| Formula | Symmetry | Case | Method | Theoretical largest gap near E<sub>F</sub> [eV] | Theoretical energy of the lowest unoccupied state relative to the highest occupied state [eV] |
|---|---|---|---|---|---|
| B3 Ga1 N3 P1 | P3m1, No. 156 | point defect S<sub>N</sub> (next to 1 B), 3.7% S | r²SCAN | 0.855 | 0.000 |